Calculated properties

gaseous SiH2(OSiMe3), name: dihydrido(trimethylsiloxo)silicon | binary-encounter-Bethe (BEB) theory on Hartree-Fock orbitals with an ωB97M-V threshold (remark: this method missed its lab check) | peak total electron-impact ionization cross section 16.6 Å²
CHOH(ads) → HCO(ads) + H(ads) on the Ir(100) surface | r²SCAN+rVV10//rev-vdW-DF2 (remark: the same calculation in rev-vdW-DF2 missed its lab check) | activation barrier from the adsorbed reactant 0.54 eV
amorphous HfAl2O5, reaction Al-O + H2 → Al-H + H-O of one molecule with one Al-O bond, at one 1.8 Å bond picked for a low transition state, with the attacked Al bonded to 4 O, and the leaving O to 3 Al at angles of 120° and 131° to the bond | rev-vdW-DF2 on r²SCAN+rVV10 geometries (remark: barely checked against measurements; a learned potential made the glass; other bonds change too; probably about 0.2 eV too low, to judge by coupled cluster on molecules; the search is unsure in glasses with a metal) | activation barrier (from the molecule's lowest state beside the bond) 0.28 eV
amorphous mixed oxide of indium, gallium and zinc in the atomic proportions 10:1:1, Zn atom (neighbours O at 1.90, 1.94, 2.02, 2.19 and 2.23 Å; nearest metal In at 2.93 Å), defect-free, quenched sample 5 | r²SCAN (remark: not checked against measurements; a learned potential made the glass) | initial-state Zn 1s binding-energy shift (relative to its element's mean in the defect-free film) -0.36 eV